DFT results

At the HISS level, nitrogen vacancy near the Al2O3/Al0.25Ga0.75N(0001) interface (Ga-face (0001) Al0.25Ga0.75N/Al2O3 interface 1, 4.0 Å on the Al0.25Ga0.75N side, bonded to 2 Al + 2 Ga) (remark: one site in one model; shallow levels aren't counted) shows an equilibrium charge state with EF = E_VBM of Al0.25Ga0.75N of 3 e and a most stable defect charge when the Fermi energy is at the bottom of the Al0.25Ga0.75N conduction band of -1 e. At the rev-vdW-DF2 level, Ru(10-15) with an adlayer of C atoms (lateral cell area: 1.35 nm²) (remark: the surface itself rearranges) shows a surface work function at 8.9 adsorbates/nm² of 5.45 eV, a Bader net charge per adsorbed species (mean) at 8.9/nm² of -0.67 e, a surface work function at 12.6 adsorbates/nm² of 5.67 eV, a Bader net charge per adsorbed species (mean) at 12.6/nm² of -0.65 e, a surface work function at 13.3 adsorbates/nm² of 5.69 eV and a Bader net charge per adsorbed species (mean) at 13.3/nm² of -0.60 e. According to harmonic transition-state theory on r²SCAN+rVV10//rev-vdW-DF2, the reaction Hhfac* → hfac* + H* on Ir(111) (Hhfac: hexafluoroacetylacetone (enol), hfac: hexafluoroacetylacetonate) (remark: the same calculation in rev-vdW-DF2 missed its lab check on barriers) has a 200 °C forward rate constant, log10(k/s⁻¹) of 6.3, a 300 °C forward rate constant, log10(k/s⁻¹) of 7.6, a 400 °C forward rate constant, log10(k/s⁻¹) of 8.5, a log10 kb (s⁻¹ per site, unit coverages) at 300 °C of 5.9 and a common logarithm of the reaction probability per molecule striking the surface from the gas at 300 °C of 0.0. At the HSE06 on r²SCAN geometries level, an H atom (of a hydroxyl; nearest O at 0.982 and 1.92 Å; its O has Zn at 2.02 Å (which has 4 O), In at 2.09 Å (5 O)) at interstitial H (charge -1; as a hydroxyl; nearest metals Zn at 2.4 Å, In at 2.6 Å, In at 2.6 Å, In at 2.9 Å and Zn at 3.2 Å) in amorphous InGaZnO4 of low density (4.75 g/cm³) (remark: such values missed their lab check, which had only other elements; a learned potential made the glass; it may ionize in a larger cell; metals trap two of the electrons, and in HSE06 such forms are almost never as stable as charge +1) shows a ²H quadrupolar coupling constant (C_Q) of 0.243 MHz and an asymmetry ηQ of the quadrupole coupling tensor of 0.04. At the ωB97M-V//PBE0-D3(BJ) level, the gas-phase reaction SiH2Cl2 + HF → SiHFCl2 + H2 shows an enthalpy change of the reaction at 298 K of -131.0 kJ/mol, a ΔG_rxn at 298 K and 1 bar of -125 kJ/mol, a ΔG_rxn at 500 K and 1 bar of -122 kJ/mol and a ΔG_rxn at 700 K and 1 bar of -120 kJ/mol. At the r²SCAN-D4//ωB97X-D3(BJ) level, gaseous TiCpBr2⁻ (triplet, anion of: dibromo(cyclopentadienyl)titanium) (remark: the singlet is spin-contaminated, so the true gap is probably about twice this) shows a ΔE_elec(singlet − triplet) of 0.29 eV. According to ωB97M-V//ωB97X-D3(BJ), gaseous Ni(NH2) (name: amidonickel) (remark: not checked against measurements; a ground state's spin is unsure) has an adiabatic electron affinity of 0.69 eV and an anion VDE of 0.75 eV. According to DFT (LDA), ilmenite-structured SrTiO3 (cell relaxed at zero pressure) (remark: not checked against measurements; the ilmenite-type cell's phonons weren't tested) has a relative phase energy E − E(perovskite) of 670.6 meV per formula unit. According to DFT (r2SCAN), Ru interstitial in a-ZrO2 (defect charge +1, energetically preferred site of each cell, arithmetic mean over cells) (remark: this method missed its lab check; a learned potential made the glass) has a dNN of Ru of 2.06 Å. At the DFT (r2SCAN) level, an H at an O vacancy site in amorphous In Zn oxide with In and Zn in the atomic ratio 1:1 (defect charge +1, H lying 2.67 Å from the closest O and bound to Zn at 1.73 Å and to In at 2.14 and 2.23 Å) (remark: a learned potential made the glass; this method's wavenumbers just missed their lab check) shows a highest harmonic wavenumber of H of 1276 1/cm and a Bader charge on H of -0.50 e. At the harmonic transition-state theory on RPBE//rev-vdW-DF2 level, the reaction Co(tmeda)Cl* → CoCl* + tmeda* on Co/Si-terminated CoSi(100) precovered with 15.4 Si per nm² (1.56 nm² cell, tmeda: tetramethylethylenediamine) (remark: the surface itself rearranges; the layer rearranges into a higher form than its reference, and a lower one may exist; an adsorbed state may be short-lived; the saddle has no imaginary mode on a rigid slab; the layer is metastable; a lower path, on which other bonds change too, may exist; DFT didn't follow the whole path; the saddle is mainly another motion than the bond's breaking) shows a log10 kb (s⁻¹ per site, unit coverages) at 300 °C of 11.1. According to r²SCAN+rVV10, Y2O3(111) (bixbyite phase, hydroxylated, 3.1 μ-OH/nm²) + 2.1 adsorbed HF/nm² (A = 1.94 nm² per surface cell) (remark: from a provisional projection) has a mean ICOHP of the intact Y–O back bonds before modification, for surface Y bonded to 1 F of the added atoms of -3.53 eV and a back-bond strength as mean ICOHP after modification, intact Y–O bonds of surface Y bonded to 1 added F of -3.25 eV. According to rev-vdW-DF2, the reaction SiBr* → Br* + Si* on Si-terminated hexagonal MoSi2(10-11) (remark: this method missed its lab check) has an intrinsic activation energy of the surface step, from the adsorbed reactant of 0.52 eV. At the ωB97M-V//ωB97X-D3(BJ) level, gaseous AlCl2(CO) (name: carbonyldichloroaluminium) (remark: not checked against measurements) shows an EA_ad (anion is a loosely bound fragment complex) of 2.17 eV. According to r²SCAN+rVV10, the reaction Si-CH3 + H2 → Si-H + CH4 of one molecule with one Si-CH3 bond in porous carbon-doped oxide (SiCOH) with a methyl-to-silicon ratio of 2:3 (Si27C18O45H54 supercell) (at one 1.83 Å bond picked for a low product, with the attacked Si bonded to 3 O and 1 C, and the leaving C to 3 H and 1 Si at angles of 110°, 110° and 111° to the bond, in the product) (remark: the glass is a bond-switching model) has a Bader charge on the attacked Si atom of 3.13 e and a Bader effective charge of the attacking H atom from the molecule of -0.66 e. According to ωB97X-D3(BJ), gaseous SiF3(NCO)⁻ (doublet, anion of: trifluoro(isocyanato)silane) has a zero-point energy of 0.570 eV, an ω_min (harmonic) of 48 1/cm and a highest harmonic frequency of 1765 1/cm. According to binary-encounter-Bethe (BEB) theory on Hartree-Fock orbitals with an ωB97M-V threshold, gaseous ZrCl(OH)2 (name: chlorodihydroxozirconium) (remark: not checked against measurements; Hartree-Fock's electronic state may differ from DFT's) has a maximum of the total ionization cross section σ_ion(E) for electron collisions of 11.0 Å² and a peak position of the electron-impact ionization cross section of 78 eV. According to DFT (r2SCAN), an extra F atom in amorphous WSi2 (in one cell, at the most stable site, with nearby atoms Si 1.73, Si 2.36, Si 2.45 Å away) (remark: a learned potential made the glass) has a F Bader charge of -0.93 e, an approx. partial volume V_F of 3.0 Å^3 and a largest single-atom displacement in the host matrix (species: Si) of 0.82 Å. At the r²SCAN+rVV10 level, MoO2Br2 adsorbed on a full inhibitor layer of acetylacetone (enol) (bound by Hacac → C5H7O2* + ½ H2; 3.3 per nm²) on bare Mo(110) (1.54 nm² cell) (remark: not checked against measurements; it binds more strongly between the inhibitors; the adsorbed precursor is ionized, so this holds only at about one per cell) shows an adsorption energy for molecular (undissociated) adsorption, negative if favorable of -0.85 eV. At the PBEsol on HSE06 geometries level, a P-on-Si substitution next to an interstitial O atom in β-trisilicon tetranitride (charge 0, spin 1/2, about Cs symmetry, nucleus: N with 3 Si at 1.74 to 1.75 Å, 2.8 Å from the atom with the most spin, mean of 2 alike) shows an a_iso(¹⁴N) of 4.66 MHz, a ¹⁴N anisotropic hyperfine constant b (A∥ = a + 2b) of 4.74 MHz, a CQ(¹⁴N) of -1.53 MHz and a spin density integrated over the atom's Voronoi cell of 0.088 electrons. At the ωB97M-V//ωB97X-D3(BJ) level, the gas-phase ion-pair formation e⁻ + GeMeBr3 → GeMeBr2⁺ + Br⁻ + e⁻ (remark: not checked against measurements) shows a minimum energy thermochemically required for the reaction at 0 K of 7.51 eV. According to LDA on r²SCAN+rVV10 geometries, N in place of O at the head-to-tail 90° domain wall on (011) in polar orthorhombic (Pca21) HfO2 (a twin that exchanges b and c, by the operation (a,c,b), charge -1, defect at (0.25, 0.75, 0.75) of the non-polar parent's cell, 3-fold O site, one defect per 74 Å² of wall) (remark: not checked against measurements; the periodic cell distorts the wall's potential step; uncorrected for its images' field, which can attract the wall) has an absolute domain-to-domain energy difference of the defect of 0.001 eV. According to transition-state theory on r²SCAN+rVV10, the reaction Ru(tmm)(CO)3 → Ru(tmm)(CO)2* + CO* (Ru(tmm)(CO)3 = tricarbonyl(trimethylenemethane)ruthenium) at a full inhibitor layer of butanethiol (bound by BuSH → C4H9S* + ½ H2; 5.4 per nm²), less one molecule per cell, on Pt(111) (clean surface) (at a gas pressure of 10 Pa, in a 1.67 nm² simulation cell) (remark: not checked against measurements; a higher saddle may lie on the way; from a constrained structure, not a true saddle; the product can fall back, so it assumes a further step that takes 1 s; with estimated vibrations) has a log10(net TOF / s⁻¹) at 150 °C, without competing reactions of -11.4, a log10(net TOF / s⁻¹) at 250 °C, without competing reactions of -11.8 and a log10(net TOF / s⁻¹) at 350 °C, without competing reactions of -12.1. According to HISS, V_O defect in the interface region of a-Al2O3 on a-InGaZnO4 (at a depth of 4.2 Å in amorphous Al2O3 from interface 2, 3-fold coordinated by Al) (remark: one site in one model; shallow levels aren't counted; a lower structure may be missing) has a stable charge state q for any EF in the a-InGaZnO4 gap of 2 e. According to RPBE//rev-vdW-DF2, Rh(PF3)3* → Rh(PF3)2* + PF3* on Rh(111) (remark: a bond is so stretched that an adsorbate may be little more than its pieces; the path may not begin at the reactant's pose; no saddle, as the path falls straight to the products; the top lies below the separated reactants or products) has a ΔE_max of the proposed path vs. adsorbed reactant of -0.20 eV. According to RPBE//r²SCAN+rVV10, the ligand transfer F* + HBr → Br* + HF, which hands Br to a top Al atom (originally bonded to 3 O and 3 F) on fluorinated α-Al2O3(0001) with 15.3 F/nm² (A = 1.37 nm² per surface cell) (remark: r2SCAN+rVV10 missed its lab check on barriers; a lower path may exist) has an intrinsic activation energy (relative to the adsorbed reactant) of 3.73 eV, a TS energy relative to separated reactants of 3.80 eV, an Ea,reverse relative to an intermediate of 2.14 eV and an overall barrier including desorption (largest rise from any state to a later one) of 3.80 eV. At the RPBE level, Ni_3/O-TiN(111) (full O layer on the next N sites) (most stable configuration found, no reaction with the surface) (remark: the same calculation in r2SCAN+rVV10 missed its lab check; rests on an intact structure that is metastable against reacting with the surface; an idealized termination) shows a ΔE for detaching one adatom to infinite separation on the surface of 1.47 eV. At the HISS level, V_O defect in the interface region of a-SiO2 on a-InGaZnO4 (at a depth of 1.3 Å in amorphous InGaZnO4 from interface 1, with 1 Ga and 2 In nearest neighbors) (remark: one site in one model; not converged with the cell's size; a lower structure may be missing; the same calculation in HSE06 missed its lab check) shows a spacing of the (q/q−1) and (q+1/q) charge transition levels, U_eff = ε(q/q−1) − ε(q+1/q), at q = +1 of -1.37 eV. At the r²SCAN + transition-state theory with a kT/h prefactor level, a regular O atom near the interface between a-Al2O3 and the bixbyite-structure In2O3(001) beneath it (5.2 Å into the amorphous Al2O3 from interface 1, total charge +1, reaction: among the atoms of O-H, a step that breaks Al-O, Al-O and O-H and forms In-O, Al-O, Al-O, Al-O and O-H) (remark: one path at one site in one model; a more direct path may be much lower; not checked against measurements) shows a log10 of the zero-point-energy-corrected forward reaction frequency in Hz (s⁻¹) at 125 °C of -0.8, a log10 of the zero-point-energy-corrected forward reaction frequency in Hz (s⁻¹) at 400 °C of 5.0, a log10 kr (s⁻¹, ZPE-corrected, T = 125 °C) of -7.4 and a log10 kr (s⁻¹, ZPE-corrected, T = 400 °C) of 1.1. At the transition-state theory with Eckart tunneling on ωB97M-V//ωB97X-D3(BJ) level, the gas-phase reaction MoOCl4 + cyclo[OSiH2OSiH2OSiH2OSiH2] → MoO(OSiH2OSiH2OSiH2OSiH2Cl)Cl3 (second reactant: a molecular model of a siloxane ring of four Si; surface modeled: silica) (remark: not checked against measurements) shows a base-10 logarithm of the limiting high-pressure rate constant k∞ in cm³ molecule⁻¹ s⁻¹ at 100 °C of -24.6, a base-10 logarithm of the limiting high-pressure rate constant k∞ in cm³ molecule⁻¹ s⁻¹ at 200 °C of -22.8, a base-10 logarithm of the limiting high-pressure rate constant k∞ in cm³ molecule⁻¹ s⁻¹ at 300 °C of -21.5 and a base-10 logarithm of the limiting high-pressure rate constant k∞ in cm³ molecule⁻¹ s⁻¹ at 400 °C of -20.6. At the HSE06-D3(BJ)//r²SCAN+rVV10 level, the reaction AcOH → OAc* + H* (by O-H scission; AcOH = acetic acid) on amorphous HfO2 with 6.7 OH per nm² (1.19 nm² cell) (remark: not checked against measurements; one patch of a glass that a learned potential made; other bonds change too) shows an energy of the adsorbed products relative to the separated reactants of -1.44 eV. According to HSE06 on r²SCAN geometries, an O atom (bonded to 2 In and 1 Ga; 2.66 Å from the defect) at an O vacancy (charge 0; the missing O was bonded to 1 In and 2 Ga; nearest metals Ga at 1.3 Å, Ga at 1.6 Å, In at 2.2 Å, In at 3.4 Å and Ga at 3.4 Å) in amorphous 1:4:1 indium-gallium-zinc oxide (remark: such values missed their lab check; a learned potential made the glass) has a nuclear quadrupole coupling constant C_Q of ¹⁷O of 5.44 MHz.